Simulation summary

B₅P₃As₂ [R3m], +2% isotropic strain within the (0001) plane by MACE-MPA-0 (machine-learned potential) => atomic volume 13 A^3/atom
h-BN [P6₃/mmc], -1.5% isotropic strain within the (0001) plane by GGA-PBE => calculated band gap 3.6 eV [lab value: unstrained BN (hexagonal (α-BN), P63/mmc): band gap = 6.0 eV (approximate)]
Y₃LuO₆ [R3] by MACE-MPA-0 (machine-learned potential) => B0 140 GPa
V₆Ga₂Si₃ [Ibam] by GGA-PBE => atomic volume 14 A^3/atom
InGaO3 [R-3] by BLYP => formation energy from the elements -1.6 eV/atom
Mg₄SeTe₃ [P3m1], +1% isotropic strain within the (0001) plane by TASK => calculated band gap 4.3 eV
ReLi₂Cl₆ [R3̄] by DFT-LDA (remark: not the ground state; doubtful) => CBM effective mass 1.88 m_0
Pb₄Sn₃Te₇ [C2/m] by MACE-MPA-0 (machine-learned potential) => B0 37 GPa